[r²SCAN] C2PaTa (R-3m): total magnetic moment per atom = 0.00 μB per atom
[r²SCAN] Al4As2B24BaW24 (P-42m): calculated E_gap = 0.00 eV
[r²SCAN+rVV10] In4Sb3As (P-43m): elongation ratio of the Wulff shape = 1, equilibrium morphology flatness = 1, area-weighted mean surface energy from the Wulff construction = 0.58 J/m2, E_f of a 5 nm nanoparticle = -0.072 eV atom⁻¹, particle sphericity from the Wulff construction = 0.93
[r²SCAN] P8Ta6TiW (001) surface (Cmm2): γ_surf = 2.33 J/m2